Computed values

At the LC-ωPBE level, a Si dangling bond with two Ge back bonds and one Si back bond near the interface between a HfO₂/SiO₂ stack and Si₀.₇₅Ge₀.₂₅(001) strained to the Si lattice constant (0.6 Å into the Si0.75Ge0.25 from interface 4, the lower (001) face of Si0.75Ge0.25 against SiO2, total charge 0, reaction: Si• + H2 → Si-H + H) (remark: one path at one site in one model; the released atom ends up bonded, not free; an end point may not be fully relaxed; more than one step, with one saddle converged; the same calculation in HSE06 missed its lab check) shows a forward barrier height of 1.03 eV.
At the r2SCAN level, oxygen vacancy (V_O) close to the interface between amorphous HfO₂ and amorphous In₂O₃ (0.6 Å into the amorphous In2O3 from interface 1, total charge +2, reaction: H in the O vacancy + H on a nearby anion → the vacancy + H2) (remark: one path at one site in one model; the reactants have a lower arrangement; not checked against measurements) shows a forward barrier height of 0.68 eV and a total-energy change from initial to final state of 0.48 eV.
According to HISS, an O vacancy near the interface of La-doped HfO2/SiO2 on Si(001) (0.2 Å into the amorphous HfO2 from interface 2, the first interface of SiO2 with HfO2, total charge +1, reaction: H in the O vacancy → the vacancy + H on a nearby anion) (remark: one path at one site in one model; not checked against measurements) has a forward barrier height of 1.94 eV, an activation energy of the reverse reaction of 0.15 eV and a total-energy change from initial to final state of 1.80 eV.
At the r2SCAN+rVV10 level, an N dangling bond (backed by two Si) near the interface of Si4O5N2 on Si(001) (4.6 Å into the amorphous Si4O5N2 from interface 2, total charge 0, reaction: N-H + H′2 → N-H′ + HH′) (remark: one path at one site in one model; the reactants have a lower arrangement; not checked against measurements) shows a forward barrier height of 3.06 eV and a total-energy change from initial to final state of 0.00 eV.
At the r2SCAN+rVV10 level, oxygen vacancy near the a-SiO₂/a-InGaZnO₄ interface (model 2) (5.4 Å into the amorphous SiO2 from interface 1, total charge 0, reaction: Si-Si + NH3 → Si-NH2 + H-Si) (remark: one path at one site in one model; not checked against measurements) shows a forward barrier height of 2.51 eV, an activation energy of the reverse reaction of 1.96 eV and a total-energy change from initial to final state of 0.55 eV.
At the r2SCAN level, an N vacancy near the interface of Si₃N₄ on the polar faces of Al₀.₂₅Ga₀.₇₅N (1.2 Å into the amorphous Si3N4 from interface 1, the metal face, (0001), of Al0.25Ga0.75N against Si3N4, total charge +1, reaction: the N vacancy + H2 → 2 H on its cations) (remark: one path at one site in one model; not checked against measurements) shows a forward barrier height of 0.53 eV, an activation energy of the reverse reaction of 2.28 eV and a total-energy change from initial to final state of -1.75 eV.
According to HSE06, a regular Al-O bond near the interface of amorphous Al2O3 on amorphous InGa3Zn2O8 (0.1 Å into the amorphous InGa3Zn2O8 from interface 1, total charge 0, reaction: among the atoms of Al-O + H2, a step that breaks In-O and H-H and forms In-H, Zn-O and O-H) (remark: one path at one site in one model; a more direct path may be much lower; not checked against measurements) has a forward barrier height of 0.97 eV and an activation energy of the reverse reaction of 0.09 eV.
At the HISS level, a regular Ga-O bond near the interface of Al2O3 on Ga-terminated GaAs(001) (0.6 Å into the amorphous Al2O3 from interface 1, the upper cation-terminated (001) face of GaAs against Al2O3, total charge 0, reaction: Ga-O + H2 → Ga-H + H-O) (remark: one path at one site in one model; not checked against measurements) shows a forward barrier height of 0.95 eV, an activation energy of the reverse reaction of 0.60 eV and a total-energy change from initial to final state of 0.35 eV.
According to r2SCAN, a Si dangling bond (backed by three Si, a model of the Pb1 centre) near the interface of SiO2 on Si(001) (0.6 Å into the Si from interface 2, total charge 0, reaction: Si-H + HF → Si-F + H2) (remark: one path at one site in one model; not checked against measurements) has a forward barrier height of 1.53 eV.
According to HSE06, oxygen vacancy (V_O) close to the interface between amorphous HfO₂ and amorphous Al₂O₃ (0.1 Å into the amorphous Al2O3 from interface 1, total charge +2, reaction: H in the O vacancy + H on a nearby anion → the vacancy + H2) (remark: one path at one site in one model; not checked against measurements) has a forward barrier height of 0.73 eV, an activation energy of the reverse reaction of 1.04 eV and a total-energy change from initial to final state of -0.32 eV.
According to HISS, a Si dangling bond back-bonded to three O atoms near the interface of SiO₂ on the polar (0001) and (000-1) faces of 4H-SiC (4.6 Å into the amorphous SiO2 from interface 1, the Si face, (0001), of 4H-SiC against SiO2, total charge 0, reaction: Si-H → bare Si + H on a nearby anion) (remark: one path at one site in one model; the same calculation in HSE06 missed its lab check) has a forward barrier height of 4.01 eV, an activation energy of the reverse reaction of 1.49 eV and a total-energy change from initial to final state of 2.52 eV.
At the r2SCAN+rVV10 level, a Si DB backed by three Si atoms near the Si(001)/Si₂N₂O interface (1.0 Å into the Si from interface 2, total charge 0, reaction: Si• + HF → Si-F + H) (remark: one path at one site in one model; a route with other bond changes is lower; the released atom ends up bonded, not free; not checked against measurements) shows a forward barrier height of 1.05 eV and an activation energy of the reverse reaction of 1.63 eV.
According to HSE06, oxygen atom at a regular site near the amorphous HfO₂/amorphous InGa₃Zn₂O₈ interface (3.0 Å into the amorphous HfO2 from interface 2, total charge +1, reaction: O-H → H on another O, sought towards the channel's middle) (remark: one path at one site in one model; not checked against measurements) has a forward barrier height of 1.40 eV, an activation energy of the reverse reaction of 1.28 eV and a total-energy change from initial to final state of 0.12 eV.
At the HSE06 level, regular aluminum-oxygen bond near the interface of amorphous Al₂O₃ on amorphous In₃GaZn₂O₈ (0.0 Å into the amorphous Al2O3 from interface 1, total charge 0, reaction: among the atoms of Al-O + HF, a step that breaks Zn-O, Zn-O, O-H, O-Al and Al-O and forms Ga-O, Zn-O, Zn-O, Zn-O, O-H and Al-O) (remark: one path at one site in one model; a more direct path may be much lower; may include a change elsewhere in the stack; not checked against measurements) shows a forward barrier height of 0.62 eV and an activation energy of the reverse reaction of 0.82 eV.
At the r2SCAN+rVV10 level, oxygen vacancy (V_O) close to the interface between amorphous Al₂O₃ and amorphous InGaZnO₄ (1.6 Å into the amorphous InGaZnO4 from interface 2, total charge 0, reaction: the O vacancy + H2 → 2 H on its cations) (remark: one path at one site in one model; not checked against measurements) shows a forward barrier height of 1.19 eV, an activation energy of the reverse reaction of 0.94 eV and a total-energy change from initial to final state of 0.25 eV.
At the HISS level, a regular Si-Si bond near the interface of SiO2 on Si0.75Ge0.25(001) strained to Si (1.6 Å into the Si0.75Ge0.25 from interface 1, total charge 0, reaction: among the atoms of Si-Si + H2O, a step that breaks Si-Si and O-H and forms Si-O, Si-H and Si-O) (remark: one path at one site in one model; a more direct path may be much lower; not checked against measurements) shows a forward barrier height of 2.68 eV and an activation energy of the reverse reaction of 2.36 eV.
According to r2SCAN+rVV10, a regular Hf-O bond near the interface of HfO2 on Si(001) (1.7 Å into the amorphous HfO2 from interface 1, the upper (001) face of Si against HfO2, total charge 0, reaction: among the atoms of Hf-O + H2, a step that breaks Si-O and H-H and forms Si-H, O-Hf and O-H) (remark: one path at one site in one model; a more direct path may be much lower; an end point may not be fully relaxed; more than one step, with one saddle converged; the path dips below its start; not checked against measurements) has a forward barrier height of 2.31 eV.
At the r2SCAN+rVV10 level, V_O near the m-HfO₂(001)/a-SiO₂ interface (6.0 Å into the amorphous SiO2 from interface 1, total charge 0, reaction: Si-Si + a free H atom → Si• + H-Si, or a bridge of H) (remark: one path at one site in one model; not checked against measurements) shows a forward barrier height of 0.04 eV, an activation energy of the reverse reaction of 0.74 eV and a total-energy change from initial to final state of -0.69 eV.
At the HISS level, an O vacancy near the interface of amorphous HfO2 on amorphous InGaZn4O7 (2.0 Å into the amorphous InGaZn4O7 from interface 2, total charge +1, reaction: H in the O vacancy → the vacancy + H on a nearby anion) (remark: one path at one site in one model; may include a change elsewhere in the stack; not checked against measurements) shows a forward barrier height of 2.10 eV, an activation energy of the reverse reaction of 1.73 eV and a total-energy change from initial to final state of 0.37 eV.
According to r2SCAN, a Ge dangling bond (back-bonds to two Ge and one Si) near the interface of SiO₂ on strain-relaxed Si₀.₂₅Ge₀.₇₅(001) (0.5 Å into the Si0.25Ge0.75 from interface 2, total charge +1, reaction: Ge-H + H in a bond of the channel → bare Ge + H2) (remark: one path at one site in one model; the same calculation in HSE06 missed its lab check) has a forward barrier height of 1.31 eV, an activation energy of the reverse reaction of 0.57 eV and a total-energy change from initial to final state of 0.74 eV.
At the LC-ωPBE level, a threefold-coordinated Ge atom with one dangling bond and three Ge neighbours, near the interface between GeO₂ and Ge(001) (model no. 2) (2.3 Å into the Ge from interface 1, total charge 0, reaction: Ge• + H2 → Ge-H + H) (remark: one path at one site in one model; the released atom ends up bonded, not free; not checked against measurements) shows a forward barrier height of 1.30 eV.
According to r2SCAN, an N dangling bond (backed by three Ga) near the interface of Al2O3 on Al0.25Ga0.75N(0001) (1.0 Å into the Al0.25Ga0.75N from interface 2, the N face, (000-1), of Al0.25Ga0.75N against Al2O3, total charge +1, reaction: among the atoms of N-H + H on an anion, a step that breaks N-H and O-H and forms N-H and O-H) (remark: one path at one site in one model; a more direct path may be much lower; a higher saddle may be missing; not checked against measurements) has a forward barrier height of 2.18 eV and an activation energy of the reverse reaction of 2.18 eV.
According to r2SCAN, a regular Si-Si bond site in the near-interface region of SiO₂ on (001)-oriented Si₀.₅Ge₀.₅ pseudomorphically strained to Si (1.6 Å into the Si0.5Ge0.5 from interface 1, total charge +1, reaction: Si-H-Si → Si-Si + H on a nearby anion) (remark: one path at one site in one model; not checked against measurements) has a forward barrier height of 1.44 eV.
According to HSE06, an O vacancy near the interface of amorphous ZrO2 on amorphous SiO2 (1.2 Å into the amorphous ZrO2 from interface 1, total charge +1, reaction: H in the O vacancy → the vacancy + H on a nearby anion) (remark: one path at one site in one model; an end point may not be fully relaxed; more than one step, with one saddle converged; not checked against measurements) has a forward barrier height of 2.65 eV.
According to r2SCAN+rVV10, a Ge DB backed by three Ge atoms near the Ge(001)/Al₂O₃ interface (0.7 Å into the Ge from interface 1, the upper (001) face of Ge against Al2O3, total charge 0, reaction: Ge• + H2O → Ge-OH + H) (remark: one path at one site in one model; the released atom ends up bonded, not free; the start is hardly a minimum; not checked against measurements) has a forward barrier height of 0.01 eV.
According to LC-ωPBE, a near-interface Si dangling bond with three C back-bonds at Al₂O₃/4H-SiC(0001) (0.9 Å into the 4H-SiC from interface 1, the Si face, (0001), of 4H-SiC against Al2O3, total charge 0, reaction: Si• + H2 → Si-H + H) (remark: one path at one site in one model; a doubtful saddle; no saddle lies above both ends; the same calculation in HSE06 missed its lab check) has a forward barrier height of 0.16 eV.
At the r2SCAN level, oxygen vacancy (V_O) close to the interface between amorphous Al₂O₃ and amorphous InGaZn₄O₇ (2.1 Å into the amorphous Al2O3 from interface 2, total charge +1, reaction: H in the O vacancy → the vacancy + H on a nearby anion) (remark: one path at one site in one model; the reactants have a lower arrangement; not checked against measurements) shows a forward barrier height of 1.20 eV and a total-energy change from initial to final state of 0.14 eV.
At the HSE06 level, near-interface O vacancy in Al₂SiO₅/GaN(0001) (5.0 Å into the amorphous Al2SiO5 from interface 1, the Ga face, (0001), of GaN against Al2SiO5, total charge +1, reaction: H in the O vacancy → the vacancy + H on a nearby anion) (remark: one path at one site in one model; not checked against measurements) shows a forward barrier height of 2.39 eV.
According to HSE06, a regular Si-O bond near the interface of Al2O3 on Si(001) (0.0 Å into the Si from interface 1, the upper (001) face of Si against Al2O3, total charge 0, reaction: Si-O + H2 → Si-H + H-O) (remark: one path at one site in one model; not checked against measurements) has a forward barrier height of 2.38 eV, an activation energy of the reverse reaction of 0.63 eV and a total-energy change from initial to final state of 1.75 eV.
According to HSE06, an Ga3≡N• dangling bond near the Al₂O₃/GaN(0001) interface (1.1 Å into the GaN from interface 2, the N face, (000-1), of GaN against Al2O3, total charge +1, reaction: among the atoms of N-H + H on an anion, a step that breaks N-H and O-H and forms N-H, Al-O and O-H) (remark: one path at one site in one model; a more direct path may be much lower; the reactants have a lower arrangement; not checked against measurements) has a forward barrier height of 0.90 eV.